First-principles data

We ran HSE06 hybrid DFT on the Al–Nb complex (Al_Hf–Nb_Hf) in monoclinic HfO2 (charge -1, spin 1/2, about C1 symmetry, nucleus: O with 1 Al at 2.10 Å, 2 Hf at 2.15 to 2.35 Å and 1 Nb at 2.24 Å, 2.24 Å from the atom with the most spin) and found that its isotropic ¹⁷O HFCC is 0.20 MHz, its electron–nuclear dipolar coupling constant T for ¹⁷O (A∥ = A_iso + 2T) is -3.09 MHz, its spin density integrated over the atom's Voronoi cell is 0.022 electrons and its N_p↑ − N_p↓ in the atom's PAW sphere is 0.003 electrons.

When the C–Ca complex (C_Al–Ca_Al) in corundum (Al2O3) (charge -3, spin 1/2, about C1 symmetry, nucleus: O with 1 C at 1.41 Å, 2 Al at 1.85 to 1.92 Å and 1 Ca at 2.12 Å, 1.41 Å from the atom with the most spin) is calculated with r2SCAN on HSE06 geometries (remark: in a test radical the isotropic part was over 25% off the all-electron value), the isotropic ¹⁷O HFCC is -26.2 MHz and the electron–nuclear dipolar coupling constant T for ¹⁷O (A∥ = A_iso + 2T) is -11.0 MHz.